Crystal, Space group, Functional, Interband ε2 at 3 eV, Interband ε2 at 5 eV
ScHfZn6, Amm2, r2SCAN, 14, 10